DFT results

Task: estimate the DFT (r2SCAN) result for Rb2H2Te [#15].
Answer: average electron effective mass 0.97 m0

Q: What does DFT-PBEsol give for the (110) surface of MnCo2Ga3 [P4/mmm] (5.9 Å film)?
A: The average distance from each atom to its closest neighbor is 2.440 Å, the separation of the film's two opposite outermost atomic planes is 4.355 Å and the minimum nearest-neighbour distance is 2.385 Å.